According to DD-RSH-CAM+SOC, Ta2YLaO8 (P2, #3) has a calculated band gap of 6.91 eV.
At the PET-OMat-S+D3(BJ) (machine-learned potential) level, MgAs2 (I4122) shows a volume of 23.3 Å³/atom.